DFT results

We ran r2SCAN on a neutral As vacancy in BaPd2PAs (space group I4/mmm) (30-atom cell, from the pure elements) and found that its formation energy is 2.04 eV.

We ran PBEsol on Ag4SbSe4 (space group C2/m) and found that its formation energy is -0.05 eV/atom.

We ran HSE06 on CoPt$_{2}$Ni$_{2}$Si$_{4}$ (space group P3m1, No. 156) (remark: doubtful: it includes the strain energy of another functional's geometry) and found that its formation energy is -0.29 eV/atom.

We ran PBEsol on Fe$_{2}$PtPdNi$_{2}$ (space group P4/mmm, No. 123) and found that its volume is 12.4 Å³/atom.

When Hf3TiO8 (space group Immm) is calculated with PBEsol, the formation energy is -3.39 eV/atom.

We ran PBEsol+SOC on a (110) surface slab of Sr$_{2}$Ir (approx. thickness 8 Å, Rh instead of the outermost Ir) and found that its computed band gap is 0.00 eV.

When RuRh$_{2}$Pt(1 0 0) surface (space group I4/mmm, No. 139) (thickness t = 9.5 Å) is calculated with r²SCAN+SOC, the work function is 5.18 eV.

We ran PBEsol on HoAu$_{2}$Si$_{2}$(1 0 0) surface (space group I4/mmm, No. 139) (thickness t = 4.2 Å) and found that its surface energy is 1.20 J/m2.